First-principles data

r²SCAN+rVV10 predicts that RuSbTe4 (Pm) has a net magnetic moment μ of 0.0 Bohr magnetons per atom.